First-principles data

Crystal  Space group  Case  Method  Remark  Result
amorphous In-Ga-O with In:Ga = 1:5  -  O atom (bonded to 3 Ga; to 2 Ga without the defect; 3.54 Å from the defect) at interstitial H (charge -1; as a hydroxyl; nearest metals Ga at 2.5 Å, Ga at 2.6 Å, Ga at 2.8 Å, Ga at 3.0 Å and Ga at 3.2 Å)  LAK on r2SCAN geometries  such values missed their lab check; a learned potential made the glass; metals trap two of the electrons, and in HSE06 such forms are almost never as stable as charge +1; includes a lasting rearrangement of the glass  ¹⁷O quadrupole coupling constant (C_Q) 3.07 MHz
diamond-cubic germanium  Fd-3m, cubic  S_Ge-O_i, at the measured lattice, charge +1, spin 1/2, about C1 symmetry, nucleus: Ge with 4 Ge at 2.44 to 2.45 Å, 6.08 Å from the atom with the most spin  r2SCAN on HSE06 geometries  the isotropic part lacks core polarization  isotropic ⁷³Ge hyperfine constant -18.5 MHz; ⁷³Ge axial hyperfine parameter b (defined by A∥ = a + 2b) -1.08 MHz
zincblende gallium arsenide  -  O_As-H_i, charge 0, C3v symmetry, local vibrational mode: the 4th highest of 4  r2SCAN meta-GGA  the cell may be too small; may lie within the host's longitudinal optical band  kinetic energy distribution (KED) fraction for the O atom in the defect 0.60; kinetic energy fraction of the mode localized on the larger contributor of the 2 Ga neighbors at 2.00 Å from the defect O 0.02; mode KE fraction on one Ga at 2.00 Å from defect O (lower of 2 values) 0.02; angular deviation from ⟨111⟩ of the motion of the oxygen atom in the defect 0 °
SiMe3(NHSiMe3) adsorbed on hydroxylated monoclinic HfO2(-111), with 2.3 terminal OH, 2.3 bridging OH and 2.3 H2O per nm²  -  non-dissociative adsorption, θ = 0.76 nm⁻²  rev-vdW-DF2//r2SCAN+rVV10  not checked against measurements  binding energy to the surface (negative if bound) -0.82 eV
CaMgSi2O6 in non-crystalline form  -  reaction Si-O + NH3 → Si-NH2 + H-O of one molecule with one Si-O bond, at one 1.6 Å bond picked as typical, with the attacked Si bonded to 4 O, and the leaving O to 1 Si, 1 Mg and 1 Ca at angles of 118° and 144° to the bond, with the molecule beside it, before it reacts  r2SCAN+rVV10  a learned potential made the glass; other bonds change too  Bader effective charge of the Si being attacked 3.21 e; QTAIM charge of the leaving O atom -1.62 e; QTAIM charge of the molecule's N atom -1.30 e; Bader charge q(H) of the transferred atom 0.44 e
NH2 adsorbed on Ru(0001) precovered with 1.3 hfac per nm²  -  1.59 nm² cell, hfac: hexafluoroacetylacetonate  rev-vdW-DF2  this method missed its lab check on clean surfaces; the clean surface's cell may differ in width  adsorption energy relative to that on the clean surface (positive = destabilized) -0.05 eV
one Zr-for-Si substitution 3.1 Å deep in PtSi(011) with Si termination  -  axis convention b < a < c  rev-vdW-DF2  -  z(Zr) − z(top atoms of clean surface) -2.62 angstrom; off-centre displacement of the zirconium atom 0.52 angstrom; closest zirconium–platinum contact distance 2.58 angstrom; closest zirconium–silicon contact distance 3.03 angstrom; QTAIM charge of Zr 1.76 e; largest atomic displacement in the host lattice 0.71 angstrom
cubic gallium phosphide  -  Te_P-Zn_Ga, charge 0, atom: Zn with 3 P at 2.32 Å and 1 Te at 2.65 Å, part of the defect  r2SCAN ΔSCF  such values missed their lab check, which had only other elements; one k-point can split like atoms by about 0.3 eV  Zn 2p XPS chemical shift vs. Zn on the Ga site (q = -1) 0.56 eV; initial-state component of the Zn 2p XPS chemical shift, referenced to zinc substituting for gallium in the -1 charge state 0.52 eV; final-state contribution to the Zn 2p core-level shift relative to Zn on the Ga site in charge state -1 0.04 eV
reaction W(CH3)6* → W(CH3)5* + CH3* on Si-terminated tetragonal WSi2(112) precovered with 4.8 CH3 per nm²  -  periodic surface cell of 1.24 square nanometres  harmonic transition-state theory on RPBE//rev-vdW-DF2  the layer rearranges into a higher form than its reference, and a lower one may exist; may be too fast, as any rise to the separated fragments isn't counted  common logarithm of the reaction probability per surface collision from the gas phase at 300 °C, layer blocking not included -23.4
gaseous RuF2(OH)  -  name: difluoro(hydroxo)ruthenium  binary-encounter-Bethe (BEB) theory on Hartree-Fock orbitals with an ωB97M-V threshold  not checked against measurements  12 eV total electron ionisation (EI) cross-section 0.0523 Å²; 15 eV total electron ionisation (EI) cross-section 0.275 Å²; 20 eV total electron ionisation (EI) cross-section 1.37 Å²
HZO  Pc, monoclinic  W_Hf-H_i, polar orthorhombic phase, Hf and Zr in alternate (001) planes, charge +1, spin 1, about C1 symmetry, nucleus: Zr with 7 O at 2.03 to 2.27 Å, 3.37 Å from the atom with the most spin  DD-PBE0 on HSE06 geometries  hardly checked against measurements for such a metal; the isotropic part lacks core polarization  ⁹¹Zr dipolar hyperfine term T (A∥ = a_iso + 2T) -0.35 MHz
anatase (titanium dioxide)  -  Ni_Ti center, total spin moment of 1 μB in the -1 charge state and 2 μB in the -2 charge state  HISS  a lower electronic state was found; such values missed their lab check  Franck–Condon energy E_FC in final charge state -1, from the ground-state geometry of initial charge state -2 1.38 eV; dimensionless Huang–Rhys coupling constant S for the defect relaxing in charge state -1 from its charge -2 geometry 22; effective phonon frequency ħΩ for charge state -1 in the -1/-2 configuration coordinate diagram 58 meV; Franck–Condon energy E_FC in final charge state -2, from the ground-state geometry of initial charge state -1 1.38 eV; dimensionless Huang–Rhys coupling constant S for the defect relaxing in charge state -2 from its charge -1 geometry 28; effective phonon frequency ħΩ for charge state -2 in the -1/-2 configuration coordinate diagram 44 meV
amorphous Ga-Zn-O with Ga:Zn = 2:1  -  O atom (bonded to 2 Ga and 1 Zn; 2.79 Å from the defect) at interstitial H (charge -1; as H on metal; nearest metals Ga at 1.7 Å, Ga at 1.8 Å, Zn at 2.7 Å, Zn at 3.0 Å and Ga at 3.1 Å)  HSE06 on r2SCAN geometries  such values missed their lab check; a learned potential made the glass; usually not the lowest form at this charge  ¹⁷O quadrupole coupling constant (C_Q) 6.01 MHz
C at the bcc W Σ13 (431)[-111] symmetric tilt boundary  -  lowest-energy site, one solute atom per 1.02 nm²  r2SCAN meta-GGA  -  nearest W neighbour distance from the C solute 2.11 angstrom; C solute charge from Bader analysis -1.60 e; atomic volume of the C solute (Voronoi) 11.1 Å^3
InP  F-43m  Cu on In's site at the P core of the Lomer edge dislocation, Burgers vector 1/2⟨110⟩, line along ⟨110⟩, glide plane (001), core structure: 5/7 ring, one defect per 16.7 Å of line  r2SCAN meta-GGA  the crystal between the cell's cores is strongly sheared  nearest-neighbor distance of Cu at the dislocation core, charge state -1 2.25 angstrom; Löwdin charge on Cu at the dislocation core in charge state -1 0.82 e; local magnetic moment of Cu at the dislocation core, charge state -1 (Hirshfeld partitioning) 0.23 Bohr magnetons; distance from the dislocation core center to the most stable site, q = -1 2.4 angstrom; excess Voronoi volume, in the undecorated dislocation core, of the lowest-energy site for defect charge -1 -5.1 %
the aqueous cleavage of the Si-Ge bond of Si(GeH3)3-GeH3 (a cluster model of SiGe) by HF2⁻ with NH4⁺  -  3 further explicit waters, etchant at 1 mol/L, its parts already together, an alternative to the lowest path found, associative path  ωB97M-V/SMD//B3LYP-D4  this method missed its lab check; ωB97M-V's barriers for Ge and SiGe are far above those from measured etch rates  overall free-energy barrier ΔG‡ (25 °C, largest climb from the reactants or any earlier minimum) 109.8 kJ mol⁻¹
a single Fe adatom on Ir(111)  -  -  RPBE  the same calculation in r2SCAN+rVV10 missed its lab check on metal adatoms  adsorption energy relative to the free atom (negative = bound) -3.787 eV
amorphous In-Zn-O with In:Zn = 1:2  -  Zn atom (bonded to 4 O at 1.89 to 2.09 Å), undefected host, quenched structure no. 7  r2SCAN with semicore states  such values missed their lab check; a learned potential made the glass  C_Q(⁶⁷Zn) -29.2 MHz
bixbyite indium oxide  Ia-3, cubic  Pd_In center, 6-fold O-coordinated In site, mean distance 2.18 Å, total magnetic moment 0 μB for q = +1 and 1 μB for q = 0  HSE06 hybrid DFT  such values missed their lab check  Franck–Condon energy E_FC in final charge state +1, from the ground-state geometry of initial charge state 0 1.20 eV; dimensionless Huang–Rhys coupling constant S for the defect relaxing in charge state +1 from its charge 0 geometry 24; effective phonon frequency ħΩ for charge state +1 in the +1/0 configuration coordinate diagram 48 meV; effective phonon frequency ħΩ for charge state 0 in the +1/0 configuration coordinate diagram 38 meV
(101)-oriented α-cristobalite SiO2 with a single-silanol surface concentration of 4.9 × 10¹⁴ cm⁻²  -  O atom (in C10H10O3Sc; bonded to C and O; accepting an H bond from O; one of 2 alike) of the adsorbed product of the step O-Sc(C5H5)2* + O3 → O-Sc(C5H5)(C5H5O3)* (earlier: ScCp3 binds at O-H and loses Cp as CpH), surface concentration Γ = 0.61 nm⁻²  r2SCAN ΔSCF on r2SCAN+rVV10 geometries  not checked against measurements; the product may have lower forms; less sure, as electrons probably drifted into a level that the hole pulls down  BE(O 1s) − BE(O 1s, O bonded to O in O3 gas) -3.04 eV; final-state term of the O 1s CLS (ref. O bound to O in gas-phase O3) -2.10 eV
HfO2 on (001)-oriented Si  -  Si atom (bonded to 1 O at 1.67 Å and 2 Si at 2.38 Å; 2.1 Å from the defect's centre; 1.9 Å into the Si from the interface) at a Si vacancy (charge 0; 0.4 Å into the Si from the interface) in a stack  HSE06 ΔSCF  atoms' shifts narrowly missed their lab check; one small model of the interface; the frozen core made Si's shifts 12% too large in test molecules  Si 2p binding energy shift with respect to the same atom without the defect 1.27 eV
amorphous In-Ga-Zn oxide (In:Ga:Zn = 3:1:2)  -  O atom (bonded to 2 In and 1 Zn; 2.65 Å from the defect) at an O vacancy (charge +2; the missing O was bonded to 1 In, 1 Ga and 1 Zn; nearest metals Zn at 1.8 Å, Ga at 2.0 Å, In at 2.6 Å, In at 3.3 Å and In at 3.4 Å)  r2SCAN meta-GGA  not checked against measurements; a learned potential made the glass; the structure isn't a minimum in HSE06; without the cell's charged background, about 0.2 eV higher per unit of positive charge; with the core hole its sign may differ  initial-state oxygen 1s core-electron binding energy minus its mean value in the film without defects -0.01 eV; initial-state contribution to the O 1s binding energy shift, referenced to the same atom with no defect present -0.06 eV
Si-Si bond cleavage in SiF3-SiH2SiH3 (a cluster model of silicon) by HF2⁻ in aqueous solution  -  explicit solvation by 3 further H2O, 1 mol dm⁻³ etchant, by an associative mechanism  r2SCAN-D4/SMD//B3LYP-D4  this method missed its lab check; the change with temperature is unreliable  log10 k (Eyring, per bond, k in s⁻¹, 80 °C, 1 M etchant) 5.9
In-N bond breaking by HCl(aq) in InN modeled as an In(OH)2(H2O)-NHIn(OH)2(H2O) cluster  -  3 additional explicit water molecules, 1 M preassociated etchant, incoming ligand binds to the metal first  LC-ωPBE-D3(BJ)/SMD//B3LYP-D4  this method missed its lab check; the metal has fewer neighbors than in many solids, so may react far more easily than its film; the metal may hold too few waters; ωB97M-V's barriers on metals are below measured ones; forms with a further bridge, which can be much lower, were left out  overall free-energy barrier ΔG‡ (25 °C, largest climb from the reactants or any earlier minimum) 60.9 kJ mol⁻¹; common logarithm of the transition-state theory (TST) rate per bond per second with 1 molar pre-associated etchant at 25 °C 2.1
Ta(110) with 3.3 Cl per nm² on its terrace  -  etch step *TaCl2 + *Cl → TaCl3(g) (the Ta is an adatom, and takes Cl from the terrace), 1.23 nm² cell  r2SCAN+rVV10  not checked against measurements  ΔE_rxn with the product adsorbed in its lowest-energy form found 0.29 eV
gas-phase dissociative electron attachment e⁻ + CoH(iPr-amd) → CoH⁻ + iPr-amd  -  iPr-amd: N,N'-diisopropylacetamidinato  r2SCAN-D4//ωB97X-D3(BJ)  not checked against measurements; a ground state's spin is unsure  thermodynamic threshold energy at 0 K 2.71 eV
unpassivated (10-10) face of wurtzite ZnO  -  ordered monolayer of the carboxylic acid C19H38O2 (R-COOH → RCOO* + H*, R = octadecyl, H* on a surface anion)  r2SCAN+rVV10 on rev-vdW-DF2 geometries  this kind of calculation missed its lab check  coverage Γ of lowest E per molecule (tested at 2.98, 3.98 and 4.47) 2.98 molecules/nm²
amorphous In-Ga-Zn-O (In:Ga:Zn = 2:1:3)  -  Zn atom (bonded to 5 O; to 4 O without the defect; 2.22 Å from the defect) at interstitial H (charge -1; as a hydroxyl; nearest metals Zn at 2.2 Å, In at 2.4 Å, In at 2.6 Å, Zn at 2.7 Å and Zn at 2.8 Å)  r2SCAN meta-GGA  not checked against measurements; a learned potential made the glass; it may ionize in a larger cell; metals trap two of the electrons, and in HSE06 such forms are almost never as stable as charge +1; without the cell's charged background, about 0.2 eV higher per unit of positive charge; with the core hole its sign may differ  initial-state zinc 1s core-electron binding energy minus its mean value in the film without defects -0.53 eV; initial-state contribution to the Zn 1s binding energy shift, referenced to the same atom with no defect present -0.24 eV
4H-silicon carbide  -  Be_Si-Mg_Si, 4H polytype, charge 0, spin 1, on the hexagonal site of Si and the hexagonal site of Si, about C1 symmetry  DD-PBE0 on HSE06 geometries  such values missed their lab check; may be spin-contaminated; not corrected for spin contamination  spin-spin dipolar zero-field splitting parameter D 1472 MHz; unsigned ZFS E value (electron spin dipolar term only) 217 MHz
adsorbate-free Rh(111)  -  band of the antisymmetric deformation of CH3 bonded to two Rh (the lower in wavenumber of 2 such; one mode per cell) at the reacting site after the step AlMe3 → AlMe2* + Me*, slab model with a cell area of 1.0 nm²  rev-vdW-DF2  not checked against measurements; the product may have lower forms  out-of-plane IR intensity per cell 0.0 km/mol
α-alumina  -  Ca_Al-Zr_Al, charge +2, spin 1, about C1 symmetry, nucleus: Ca with 6 O at 2.06 to 2.37 Å, part of the defect, 4.08 Å from the atom with the most spin  HSE06 hybrid DFT  -  ⁴³Ca quadrupolar coupling constant C_Q 4.61 MHz; EFG asymmetry parameter η 0.83; ∫(ρ↑ − ρ↓) dV over the atom's Voronoi cell 0.030 electrons; PAW-sphere s spin population of the atom 0.008 electrons; p-projected spin magnetization within the atom's PAW sphere 0.010 electrons; atomic d spin population ρ_d (PAW sphere) 0.018 electrons
wurtzite gallium nitride  -  Li_Ga-Zn_Ga, charge -1, spin 1, about Cs symmetry, nucleus: Ga with 4 N at 1.92 to 1.95 Å, 1.95 Å from the atom with the most spin  HSE06 hybrid DFT  the isotropic part lacks core polarization  Fermi contact term for ⁶⁹Ga -48.2 MHz; ⁶⁹Ga anisotropic hyperfine parameter b (A∥ = a + 2b) 1.25 MHz